orthorhombic SrSn(001) grown on tetragonal NiSi$_{3}$P$_{4}$(101)
functional: r2SCAN+rVV10
remark: this method failed a lab check: work of separation
work of separation: 1.58 J/m²

orthorhombic MgSiN$_{2}$(120) grown on hexagonal AgAlO$_{2}$(11$\bar{2}$0)
functional: r2SCAN+rVV10
work of separation: 2.55 J/m²
shortest distance across: 1.71 Å
interface dipole: 0.416 eV

tetragonal Mo$_{5}$Si$_{3}$(101) grown on monoclinic MoO$_{2}$(100), fit 2
functional: r2SCAN+rVV10
work of separation: 2.48 J/m²
shortest distance across: 1.74 Å
contact potential: 0.183 eV

rhombohedral ZrCl$_{2}$(0001) grown on hexagonal ZnO(11$\bar{2}$0), fit 3
functional: r2SCAN+rVV10
work of separation: 0.312 J/m²
shortest distance across: 3.05 Å
interface dipole: -0.329 eV

P63mc ZnO(10-10) on P63mc GaN(10-10)
functional: r2SCAN+rVV10
work of separation: 3.40 J/m²
shortest distance across: 1.92 Å
interface dipole: -0.162 eV

P4mm BaTiO3(110) on Fm-3m Mg2Si(111), fit 2
functional: r2SCAN+rVV10
work of separation: 0.976 J/m²
shortest distance across: 1.94 Å
interface dipole: 0.329 eV

trigonal SnS$_{2}$(0001) grown on monoclinic Ba$_{3}$P$_{14}$(10$\bar{1}$)
functional: r2SCAN+rVV10
work of separation: 0.255 J/m²
shortest distance across: 2.11 Å
interface dipole: 1.13 eV

cubic PaIr$_{3}$(111) grown on cubic Pt(111)
functional: r2SCAN+rVV10
work of separation: 4.54 J/m²
shortest distance across: 2.82 Å
contact potential: -1.50 eV

cubic PbTe(100) grown on monoclinic La$_{2}$SiO$_{5}$(010)
functional: r2SCAN+rVV10
work of separation: 0.537 J/m²
shortest distance across: 2.29 Å
interface dipole: 0.375 eV

I41/amd Sn(100) on P42/mnm TaO2(101), fit 4
functional: r2SCAN+rVV10
work of separation: 1.14 J/m²
shortest distance across: 2.92 Å
contact potential: 0.864 eV

orthorhombic ZrSi(010) grown on cubic Rh(100), fit 2
functional: r2SCAN+rVV10
work of separation: 4.91 J/m²
shortest distance across: 2.25 Å
contact potential: -0.618 eV

orthorhombic ScAlN$_{2}$(100) [wurtzite (11-20)] grown on trigonal SrMg$_{2}$Sb$_{2}$(10$\bar{1}$1)
functional: r2SCAN+rVV10
work of separation: 1.03 J/m²
shortest distance across: 2.06 Å
interface dipole: -0.718 eV

P-3m1 ZrS2(0001) on P-3m1 CaMg2N2(0001)
functional: r2SCAN+rVV10
work of separation: 0.883 J/m²
shortest distance across: 2.97 Å
interface dipole: 2.23 eV

P213 RuSi(100) on Fm-3m NaF(100)
functional: r2SCAN+rVV10
work of separation: 0.803 J/m²
shortest distance across: 2.31 Å
interface dipole: 1.84 eV

cubic HfO$_{2}$(111) grown on trigonal Ge$_{2}$Sb$_{2}$Te$_{5}$(0001)
functional: r2SCAN+rVV10
work of separation: 0.403 J/m²
shortest distance across: 2.91 Å
interface dipole: 0.283 eV

hexagonal CdBr$_{2}$(0001) grown on tetragonal AuBr(001)
functional: r2SCAN+rVV10
work of separation: 0.164 J/m²
shortest distance across: 3.53 Å
interface dipole: -0.0960 eV

cubic CaSe(100) grown on cubic Xe(100)
functional: r2SCAN+rVV10
work of separation: 0.204 J/m²
shortest distance across: 3.47 Å
interface dipole: 0.580 eV

cubic HfN(100) grown on cubic Rh(111)
functional: r2SCAN+rVV10
work of separation: 3.92 J/m²
shortest distance across: 2.60 Å
contact potential: -2.99 eV

anti-CdI2-structured Ta$_{2}$C(0001)/In(101) interface
functional: r2SCAN+rVV10
work of separation: 3.21 J/m²
work of adhesion (at most twice the metal's surface energy): 1.03 J/m²
contact angle: 0 degrees
spacing: 2.41 Å

tetragonal Si$_{3}$Ge(112) [diamond structure (110)] grown on tetragonal ZnSiAs$_{2}$(110)
functional: r2SCAN+rVV10
work of separation: 2.45 J/m²
shortest distance across: 2.34 Å
interface dipole: 0.196 eV

orthorhombic Ta$_{3}$N$_{5}$(110) grown on tetragonal CaWO$_{4}$(001)
functional: r2SCAN+rVV10
work of separation: 0.949 J/m²
shortest distance across: 2.03 Å
interface dipole: 0.336 eV

cubic MgO(100) grown on cubic SrTe(100)
functional: r2SCAN+rVV10
work of separation: 0.413 J/m²
shortest distance across: 2.71 Å
interface dipole: -0.636 eV

tetragonal KAgO(110) grown on TiO$_{2}$(101) [P4$_{2}$/mnm]
functional: r2SCAN+rVV10
work of separation: 0.964 J/m²
shortest distance across: 1.92 Å
interface dipole: -3.74 eV

cubic Pt(110) grown on orthorhombic LaFeO$_{3}$(100)
functional: r2SCAN+rVV10
remark: this method failed a lab check: work of separation
work of separation: 1.98 J/m²